DFT results

According to r²SCAN+rVV10, MnSb2Se5 (P3) (remark: the magnetic order is undecided) has a net magnetic moment of 0.4 μB per atom.
At the G0W0@HSE06 level, Ti8O13 (R-3) shows a least direct gap within one spin by G0W0 from HSE06 of 2.02 eV, a splitting of the conduction edge between the spins by G0W0 from HSE06 of 0.00 eV, a band gap by G0W0 from HSE06 of 2.02 eV and a splitting of the valence edge between the spins by G0W0 from HSE06 of 0.00 eV.
At the r²SCAN+rVV10 level, MnTiTe$_{2}$ (#166) shows a density of 6.12 g/cm³, an energy above competing phases of 130 meV/atom and a cohesive energy of 3.92 eV/atom.
According to r²SCAN+rVV10, NiGa$_{2}$Nb$_{8}$Te$_{8}$ (#23) has a bulk modulus of 40 GPa.
At the r²SCAN level, a La$_{13}$CoPdBi$_{10}$Te$_{3}$(10$\bar{1}$1) slab (#146) shows a surface energy of 0.7 J/m².
At the HSE06 level, beta-SnS shows a theoretical band gap of 0.6 eV. Measurements on SnS (orthorhombic, Pnma) find a band gap of 1.1 eV (approximate).
According to r²SCAN, a HfZn$_{3}$(10$\bar{1}$0) slab (#194) has a surface energy of 1.3 J/m².
According to r²SCAN+U, Ag$_{3}$NiNbO$_{5}$ (#2) has a theoretical least direct gap of 1.59 eV.
At the r²SCAN level, La$_{3}$RuSn (#62) shows a density of 6.61 g/cm³, an energy above competing phases of 45 meV/atom, a cohesive energy of 4.86 eV/atom and a states at Fermi level of 0.69 per eV per atom.
At the r²SCAN+rVV10 level, Ca$_{3}$ZrSe$_{4}$ (#156) shows a bulk modulus of 67 GPa.
At the r²SCAN level, Mg$_{2}$CrAu (#225) shows a largest atomic moment of 3.98 μB, a magnetisation of 0.00 T, a size of the spin polarisation at Fermi level of 0.00 % and a lead of parallel spins over the best other order of -53 meV per magnetic atom.
At the r²SCAN level, Dy$_{2}$Mo$_{3}$Si$_{4}$ (#14) shows a bulk modulus of 166 GPa.
At the PBEsol+DMFT at 600 K with a fixed double counting level, Th4CoPd14In (C2/m) (double counting: fixed, bands: pbesol, kelvin: 600) shows a magnetic ions' share of the states at the poorer edge of the gap by DMFT, taken as 0 if there is no gap or a wide band sets it of 0.00 %.
At the r²SCAN+U level, Fe$_{5}$O$_{8}$ (#96) shows a density of 4.66 g/cm³ and an energy above competing phases of 73 meV/atom.
According to r²SCAN, SrMo$_{2}$O$_{7}$ (#205) has a volume of 25 Å³ per atom.
According to r²SCAN+U+rVV10, MnF6 (P-1) has a shear modulus of 9 GPa and a Young's modulus of 23 GPa.